Calculated properties

Within DFT (r2SCAN), Ba2RhZn6 (P-3m1) is found to have a g(EF) of 0.49 per eV per atom.